Simulation summary

glassy InGaZnO4, O atom (bonded to 3 In and 1 Zn; 2.98 Å from the defect) at interstitial H (charge -1; as H on metal; nearest metals In at 1.9 Å, In at 2.0 Å, Zn at 3.3 Å, Zn at 3.3 Å and Ga at 3.3 Å); HSE06 on r2SCAN geometries (remark: such values missed their lab check; a learned potential made the glass; usually not the lowest form at this charge; the sign means little, as η is near 1); oxygen-17 quadrupolar coupling C_Q: 2.52 MHz